DFT-r2SCAN run on orthorhombic nickel trialuminide (Pnma, no. 62), Fe3C type, c < a < b setting, pulled along [001] with all other stress components zero finished: distance between the Ni-Al neighbours that the load stretches most (at 0% tensile strain) = 2.673 Å, distance between the Ni-Al neighbours that the load stretches most (at 1% tensile strain) = 2.705 Å, distance between the Ni-Al neighbours that the load stretches most (at 2.5% tensile strain) = 2.752 Å, distance between the Ni-Al neighbours that the load stretches most (at 5% tensile strain) = 2.837 Å, distance between the Ni-Al neighbours that the load stretches most (at 7.5% tensile strain) = 2.932 Å, distance between the Ni-Al neighbours that the load stretches most (at 10% tensile strain) = 3.039 Å